Computed values

Calculations on Sn migration by the vacancy mechanism in Ru2Al3 in I4/mmm (starting from Sn on Ru's site and a vacancy of Ru, whose lowest pair has Sn moved to Al's site) with PBEsol on r2SCAN geometries (remark: the same calculation in r2SCAN missed its lab check; an upper bound) yield an activation energy of diffusion at a fixed vacancy concentration of 3.01 eV.

With PBEsol on r2SCAN geometries, we obtain for vacancy-mediated Bi diffusion in HfN in Fm-3m, no. 225 (on the N sublattice, in a pair with one N vacancy) (remark: the same calculation in r2SCAN missed its lab check) an activation energy of diffusion at a fixed vacancy concentration of 2.83 eV.